Calculated properties

At the r2SCAN level, Nb₁₀Si₆C (space group P3̄1m, #162) shows an rms vibrational amplitude of niobium along a single axis at T = 0 K of 0.032 Å, an rms vibrational amplitude of silicon along a single axis at T = 0 K of 0.046 Å and an rms vibrational amplitude of carbon along a single axis at T = 0 K of 0.053 Å.
According to r2SCAN+rVV10, Rb2Hg2PdBr8 (space group C2/m) has an rms vibrational amplitude of rubidium along a single axis at T = 0 K of 0.058 Å, an rms vibrational amplitude of mercury along a single axis at T = 0 K of 0.049 Å, an rms vibrational amplitude of palladium along a single axis at T = 0 K of 0.043 Å and an rms vibrational amplitude of bromine along a single axis at T = 0 K of 0.056 Å.
According to r2SCAN+U, VAlSr₂O₅ (space group Ima2, #46) has an rms vibrational amplitude of strontium along a single axis at T = 0 K of 0.039 Å, an rms vibrational amplitude of aluminum along a single axis at T = 0 K of 0.042 Å, an rms vibrational amplitude of vanadium along a single axis at T = 0 K of 0.038 Å and an rms vibrational amplitude of oxygen along a single axis at T = 0 K of 0.057 Å.
According to r2SCAN+rVV10, MgAgLaTe₃ (space group P2₁/m, #11) has an rms vibrational amplitude of silver along a single axis at T = 0 K of 0.048 Å, an rms vibrational amplitude of lanthanum along a single axis at T = 0 K of 0.039 Å, an rms vibrational amplitude of magnesium along a single axis at T = 0 K of 0.067 Å and an rms vibrational amplitude of tellurium along a single axis at T = 0 K of 0.040 Å.